Calculated properties

r2SCAN on r2SCAN+rVV10 geometries gives a C atom (in C16H41HfN4; bonded to 3 H and C; 2.5 Å above the adsorbate-free surface's top heavy atom) of reacted Hf(NEt2)4 (turned into C16H41HfN4 (with H from the slab, on O)) on hydroxylated α-cristobalite SiO2(101) (single silanols, 4.9 OH/nm²) (at a coverage of 0.61/nm²) (remark: other products may be lower) a C Bader charge (ground state) of -0.04 e, a q_Bader(C) with the core hole (hole charge included) of -1.14 e and a screening electrons gained by the adsorbate with the core hole (Bader count, which overstates charge transfer) of 0.05.